DFT results

ordered Cd₀.₂₅Zn₀.₇₅Te (R3m), Ga_{Cd}, 1-in-4 replacement; r2SCAN meta-GGA; substitution energy 1.18 eV
Zr₂FePd₉ (P4/mmm), vanadium atom occupying a Zr lattice site, 1-in-4 replacement; r2SCAN meta-GGA; substitution energy 2.34 eV
CaCo₂SiGe (I4mm), As_{Si}, 1-in-5 replacement; r2SCAN meta-GGA; substitution energy -0.18 eV
Sc₄BiTe₃ (I4/mmm), Pb_{Bi}, 1-in-4 replacement; DFT-LDA (remark: doubtful: it includes the strain energy of another functional's geometry); substitution energy 0.34 eV
CuSbF6 (Fm-3m), Ti substituting for Sb, 1 in 4; PET-OMat-S (machine-learned potential); substitution energy -5.09 eV
Ruddlesden-Popper Ba2ZrO4 (I4/mmm), Ta substituting for Ba, 1 in 10; r2SCAN meta-GGA; substitution energy 6.34 eV
MgAg2SnTe4 (I-4), Pb substituting for Ag (site 2 of 2), 1 in 8; BLYP (remark: doubtful: it includes the strain energy of another functional's geometry); substitution energy -0.12 eV
PbZrO₃ (Imma), Sc_{Zr}, 1-in-6 replacement; DFT (PBEsol); substitution energy 1.92 eV
rock-salt InTe, Ca_{In}, 1-in-16 replacement; r2SCAN meta-GGA; substitution energy -2.56 eV
ordered Ga₀.₇₅Al₀.₂₅P₀.₇₅As₀.₂₅ (Pmm2), Zn_{Al}, 1-in-4 replacement; SevenNet-l3i5 (machine-learned potential); substitution energy 0.69 eV
Pt₄Pd₅In₄ (P1̄), Ga_{In}, 1-in-8 replacement; MACE-MPA-0 (machine-learned potential); substitution energy -0.20 eV
pyrite PtP₂, Ni_{Pt}, 1-in-8 replacement; DFT (PBEsol); substitution energy 1.16 eV
SnGe (P-4m2), Si substituting for Sn (site 1 of 2), 1 in 16; MACE-MPA-0 (machine-learned potential); substitution energy 0.16 eV
rock-salt PbTe, vanadium atom occupying a Pb lattice site, 1-in-16 replacement; r2SCAN meta-GGA; substitution energy 0.58 eV
hexagonal MnCoGe, Pd_{Co}, 1-in-12 replacement; r2SCAN meta-GGA; substitution energy -0.37 eV
Li4TeO5 (P-1), N substituting for O (site 5 of 5), 1 in 20; PBEsol+D3(BJ) (remark: doubtful: it includes the strain energy of another functional's geometry); substitution energy 5.19 eV